{"formula": "gas-phase dissociative ionization e⁻ + YMe2(OH) → YMe2⁺ + OH + 2 e⁻", "xc": "CCSD(T)//ωB97X-D3(BJ)", "remark": "not checked against measurements", "0 K thermochemical limit for the reaction [eV]": 11.31}
{"formula": "the gas-phase ion-pair formation e⁻ + Ta(SiH3)Cl4 → Ta(SiH3)Cl3⁺ + Cl⁻ + e⁻", "xc": "B2GP-PLYP-D3(BJ)//ωB97X-D3(BJ)", "remark": "not checked against measurements", "0 K thermochemical limit for the reaction [eV]": 7.48}
{"formula": "gas-phase dissociative ionization e⁻ + MoCpH(CO)2 → MoH(CO)2⁺ + Cp + 2 e⁻", "xc": "PBE0-D3(BJ)//ωB97X-D3(BJ)", "remark": "not checked against measurements; a ground state's spin is unsure", "0 K thermochemical limit for the reaction [eV]": 11.75}
{"formula": "gas-phase dissociative electron attachment e⁻ + In(dmp) → In⁻ + dmp", "case": "dmp: 3-dimethylaminopropyl", "xc": "B2GP-PLYP-D3(BJ)//ωB97X-D3(BJ)", "remark": "not checked against measurements; an atom's spin-orbit lowering may be too small", "0 K thermochemical limit for the reaction [eV]": 2.30}
{"formula": "the gas-phase ion-pair formation e⁻ + SiBr(NMe2) → SiBr⁺ + NMe2⁻ + e⁻", "xc": "ωB97M-V//ωB97X-D3(BJ)", "remark": "not checked against measurements", "0 K thermochemical limit for the reaction [eV]": 10.67}
{"formula": "gas-phase ion-pair formation e⁻ + SiMe2Cl → SiMe2⁺ + Cl⁻ + e⁻", "xc": "ωB97M-V//ωB97X-D3(BJ)", "remark": "not checked against measurements", "0 K thermochemical limit for the reaction [eV]": 7.85}
{"formula": "the gas-phase dissociative ionization e⁻ + AsH2(SH) → AsH2 + SH⁺ + 2 e⁻", "xc": "PBE0-D3(BJ)//ωB97X-D3(BJ)", "remark": "not checked against measurements", "0 K thermochemical limit for the reaction [eV]": 12.93}
{"formula": "gas-phase dissociative electron attachment e⁻ + SiMe2(nBu) → SiMe2 + nBu⁻", "xc": "ωB97M-V//ωB97X-D3(BJ)", "remark": "not checked against measurements", "0 K thermochemical limit for the reaction [eV]": 2.45}
{"formula": "gas-phase dissociative ionization e⁻ + ZnMe(iPr) → ZnMe + iPr⁺ + 2 e⁻", "xc": "r2SCAN-D4//ωB97X-D3(BJ)", "remark": "not checked against measurements", "0 K thermochemical limit for the reaction [eV]": 9.83}
{"formula": "gas-phase dissociative electron attachment e⁻ + GeCl3(NHtBu) → GeCl3⁻ + NHtBu", "xc": "PBE0-D3(BJ)//ωB97X-D3(BJ)", "remark": "not checked against measurements", "0 K thermochemical limit for the reaction [eV]": -0.51}
{"formula": "the gas-phase dissociative ionization e⁻ + RhH → Rh⁺ + H + 2 e⁻", "xc": "ωB97M-V//ωB97X-D3(BJ)", "remark": "not checked against measurements; an atom's spin-orbit lowering may be too small", "0 K thermochemical limit for the reaction [eV]": 10.09}
{"formula": "gas-phase dissociative ionization e⁻ + GeMe3(OSiH3) → GeMe3⁺ + SiH3O + 2 e⁻", "xc": "r2SCAN-D4//ωB97X-D3(BJ)", "remark": "not checked against measurements", "0 K thermochemical limit for the reaction [eV]": 10.94}